At the RPBE level, interstitial B in Mo (space group Im-3m) (in the lowest form on its migration path) (remark: the same calculation in PBEsol missed its lab check) shows a lowest principal value of the elastic dipole (positive if it expands the crystal) of 10.5 eV, a middle principal value of the elastic dipole (positive if it expands the crystal) of 10.5 eV and a highest principal value of the elastic dipole (positive if it expands the crystal) of 26.0 eV.

According to PBEsol on r2SCAN geometries, silicon replacing aluminum in V2AlC (space group P6_3/mmc) (remark: not checked against measurements) has a solution energy (against bulk Si and bulk Al) of -0.21 eV.

According to r2SCAN+rVV10, a freestanding (111)-oriented HfO2 thin film 4 cation layers thick, cut from the ferroelectric orthorhombic Pca2_1 phase (polarization along c, 1 OH⁻ adsorbed on the positive surface and 1 H⁺ on the negative surface per 45 Å² cell) (remark: not checked against measurements; sensitive to the arrangement of H) has a vacuum level at the polarization's positive face minus that at its negative face of 0.43 eV and a change in ionisation energy from the bare film (from the bulk band edge, mean of both faces) of -0.59 eV.

At the r2SCAN level, an In atom (with a share of the trapped electrons; neighbours O at 2.09, 2.11, 2.23 and 2.39 Å; nearest metal In at 2.87 Å; 3.2 Å from the defect) at interstitial H (charge -1; as a hydroxyl; nearest metals Ga at 2.3 Å, Zn at 2.6 Å, In at 2.8 Å, In at 2.8 Å and Zn at 2.9 Å) in reduced-density amorphous InGaZnO4 (ρ = 5.53 g cm⁻³) (remark: not checked against measurements; a learned potential made the glass; it may ionize in a larger cell; metals trap two of the electrons, and in HSE06 such forms are almost never as stable as charge +1; includes a lasting rearrangement of the glass; without the cell's charged background, about 0.2 eV higher per unit of positive charge; with the core hole its sign may differ) shows an initial-state In 1s binding-energy shift (relative to its element's mean in the defect-free film) of 0.08 eV and an initial-state In 1s binding-energy shift (relative to the same atom without the defect) of 0.03 eV.

According to B2GP-PLYP-D3(BJ)//ωB97X-D3(BJ), gaseous SiH2(NEtMe) (name: (ethylmethylamido)dihydridosilicon) (remark: not checked against measurements) has a vertical ionization energy of 6.89 eV, an adiabatic ionization energy of 6.13 eV, a vertical electron affinity of 0.25 eV, an adiabatic electron affinity of 0.99 eV and an anion vertical detachment energy of 1.82 eV.

At the TASK level, an N vacancy near the Si3N4/Al0.25Ga0.75N interface, polar faces of Al0.25Ga0.75N (interface 2, Al0.25Ga0.75N (000-1) (N face)/amorphous Si3N4, d = 2.3 Å into the Si3N4, site bonded to 3 Si atoms) (remark: one site in one model; a nearby site is lower; a lower state of another sort isn't counted; the defect moves or rebonds away from this site; not converged with the cell's size; the same calculation in HSE06 missed its lab check) shows an effective correlation energy U (charge 0) of -0.71 eV and an effective correlation energy U (charge -1) of 3.28 eV.

At the ωB97M-V//ωB97X-D3(BJ) level, the gas-phase dissociative ionization e⁻ + Ti(OMe)4 → Ti(OMe)3⁺ + OCH3 + 2 e⁻ (remark: not checked against measurements) shows a thermochemical threshold energy at 0 K of 10.58 eV.

At the ωB97M-V without VV10//ωB97X-D3(BJ) level, gaseous BCl(PH3) (name: chloro(phosphine)boron) (remark: not checked against measurements; a ground state's spin is unsure) shows a mean static electronic polarizability of 10.2 Å³.

At the optB88-vdW//r2SCAN+rVV10 level, the reaction O-H* + Ru(EtCp)2 → O-Ru(EtCp)* + EtCpH (Ru(EtCp)2 = bis(ethylcyclopentadienyl)ruthenium) at a full inhibitor layer of butyl(dimethylamino)dimethylsilane (bound by SiMe2(nBu)(NMe2) + H* → SiC6H15* + C2H7N; 2.1 per nm²), less one molecule per cell, on a-SiO2 slab with 4.1 surface OH per nm² (slab cell with a surface area of 1.45 nm²) (remark: not checked against measurements; one patch of a glass that a learned potential made; the slab has a lower form) shows a reaction energy (from the separated reactants to the adsorbed products) of 0.04 eV.

According to harmonic transition-state theory on r2SCAN+rVV10//rev-vdW-DF2, the reaction SiOCH(CH3)2* → CH3CH(CH3)O* + Si* on Si-terminated C54-TiSi2(111) (remark: the same calculation in rev-vdW-DF2 missed its lab check on barriers; the surface itself rearranges) has a log10 of the backward rate constant in s⁻¹ (300 °C, per site at unit coverages) of 3.2.

At the r2SCAN+rVV10 level, cation-anion co-doped bulk GaN in the graphite-like hexagonal phase (sheets held planar, Mg replacing 2.08% of cations and O replacing 2.08% of anions) (cell and ions relaxed to zero stress, single Ga47MgN47O SQS cell) (remark: not checked against measurements) shows an energy relative to the wurtzite phase of 467.9 meV per formula unit.

At the ωB97M-V without VV10//ωB97X-D3(BJ) level, gaseous Ru(cod)(CO)3 (name: tricarbonyl(1,5-cyclooctadiene)ruthenium) (remark: not checked against measurements) shows a mean static electronic polarizability of 24.9 Å³.

According to DD-PBE0 on HSE06 geometries, As on Si's site next to Pt on Si's site in diamond cubic Si (space group Fd-3m) (charge -1, spin 1, about C3v symmetry, nucleus: Pt with 3 Si at 2.31 Å and 1 As at 2.42 Å, part of the defect and with the most spin) (remark: transition-metal guests' couplings missed their lab check; the ground state is unsure; sensitive to the k-mesh; much of the isotropic part may be the PAW potential's error; the orbital term is left out, and may be large) has an isotropic ¹⁹⁵Pt hyperfine coupling a of -227 MHz.

At the transition-state theory on HSE06-D3(BJ)//r2SCAN+rVV10 level, the reaction O-[C3H9Si]* + Ru(EtCp)2 → O-Ru(EtCp)* + [C3H9Si]EtCp (Ru(EtCp)2 = bis(ethylcyclopentadienyl)ruthenium) at a full inhibitor layer of (dimethylamino)trimethylsilane (bound by SiMe3(NMe2) + H* → SiC3H9* + C2H7N; 2.8 per nm²), less one molecule per cell, on Cu2O(100) with 5.6×10¹⁴ cm⁻² bridging OH (copper native oxide model) (in-plane cell area 1.43 nm², pressure of the gas 10 Pa) (remark: not checked against measurements; from a constrained structure, not a true saddle; with estimated vibrations) shows a log10 of the rate constant of the reaction from the adsorbed state in s⁻¹ (250 °C) of -39.9.

According to LDA, cation–anion codoped Pca2₁ HfO2 (Nb on 12.5% of cation sites, N on 6.25% of anion sites) (cell and ions relaxed to zero stress, single Hf28Nb4O60N4 SQS cell) (remark: not checked against measurements) has a mean optical permittivity of 5.68.

According to optB88-vdW//rev-vdW-DF2, Ti–ligand bond scission in Ti(CH3CH(CH2)CH3)F3* giving TiF3* + CH3CH(CH2)CH3* over Al-terminated Al3Ti(110) (remark: this method puts whole depositions too far uphill) has a reaction energy (each species adsorbed separately) of 0.56 eV.

At the CCSD(T)//ωB97X-D3(BJ) level, the gas-phase dissociative electron attachment e⁻ + CS2 → CS + S⁻ (remark: not checked against measurements) shows a thermochemical threshold energy at 0 K of 2.42 eV.

According to r2SCAN+rVV10, the reaction Si-O + HCl → Si-Cl + H-O of one molecule with one Si-O bond in PSG with a cation fraction P/(P + Si) of 1/9 (model Si32P4O74) (one 1.61 Å bond taken as typical, in a 158° Si–O–Si linkage with 4 O on the attacked Si and 2 Si on the leaving-group O, once the product has formed) (remark: the glass is a bond-switching model) has a Bader charge of the attacked Si of 3.20 e, a Bader charge of the leaving O of -1.47 e, a Bader charge of the molecule's Cl of -0.75 e and a Bader charge of the transferred H of 0.67 e.

According to LAK on r2SCAN geometries, a Ga atom (bonded to 4 O; 3.92 Å from the defect) at interstitial H (charge -1; as H on metal; nearest metals Zn at 1.9 Å, In at 1.9 Å, Ga at 2.6 Å, In at 2.8 Å and Zn at 2.8 Å) in non-crystalline In–Ga–Zn oxide with [In]:[Ga]:[Zn] = 1:3:2 (remark: such values missed their lab check; a learned potential made the glass; usually not the lowest form at this charge; includes a lasting rearrangement of the glass) has a quadrupole coupling C_Q of ⁷¹Ga of -20.0 MHz.

At the ωB97X-D3(BJ) level, the transition state of the gas-phase ligand exchange Ru(C2H5)Cp(CO)2 + AlH(CH3)2 → RuHCp(CO)2 + Al(C2H5)(CH3)2 (on the singlet potential energy surface) shows a Al-C distance (forming bond) of 2.09 Å and a Al-C Mayer bond order (forming bond) of 0.71.

According to r2SCAN, an O atom (of a hydroxyl; neighbours Ga at 1.90 Å (which has 4 O), Ga at 1.90 Å (4 O); H at 1.002 Å; 1.0 Å from the defect) at an O vacancy holding two H (charge +2; as one H on metal and a hydroxyl; the missing O was bonded to 1 In and 2 Ga; nearest metals In at 2.0 Å, Ga at 2.2 Å, Ga at 2.2 Å, Ga at 3.2 Å and In at 3.3 Å) in amorphous In-Ga oxide (In:Ga = 1:1) (remark: not checked against measurements; a learned potential made the glass; the structure isn't a minimum in HSE06; without the cell's charged background, about 0.2 eV higher per unit of positive charge; with the core hole its sign may differ) has an initial-state O 1s binding-energy shift (relative to its element's mean in the defect-free film) of 0.92 eV and an initial-state O 1s binding-energy shift (relative to the same atom without the defect) of 1.53 eV.

At the RPBE level, nickel replacing aluminum in θ-CuAl2 (space group I4/mcm) (remark: not checked against measurements) shows a lowest principal value of the elastic dipole (positive if it expands the crystal) of -6.5 eV, a middle principal value of the elastic dipole (positive if it expands the crystal) of -4.1 eV and a highest principal value of the elastic dipole (positive if it expands the crystal) of -1.3 eV.

According to harmonic transition-state theory on optB88-vdW//rev-vdW-DF2, the reaction TiCpCl3* → TiCpCl2* + Cl* on Al-terminated γ-TiAl(110) (remark: the same calculation in rev-vdW-DF2 missed its lab check on barriers; only an estimate, as no saddle converged) has a log10 of the forward rate constant in s⁻¹ (200 °C) of 9.9, a log10 of the forward rate constant in s⁻¹ (300 °C) of 10.2, a log10 of the forward rate constant in s⁻¹ (400 °C) of 10.4, a log10 of the backward rate constant in s⁻¹ (300 °C, per site at unit coverages) of 4.6 and a log10 of the reaction probability per collision from the gas (300 °C) of 0.0.

According to r2SCAN, a C dangling bond (backed by three Si, a C adatom over a second-layer C) with added H near the interface of SiO2 on the polar faces of 4H-SiC (model 2) (0.4 Å into the amorphous SiO2 from interface 1, the Si face (0001) of 4H-SiC against SiO2) (remark: one site in one model; one charge is only metastable; a lower structure may be missing; the defect moves or rebonds away from this site; the same calculation in HSE06 missed its lab check) has a transition level above valence band of 4H-SiC (+1/0) of -0.40 eV.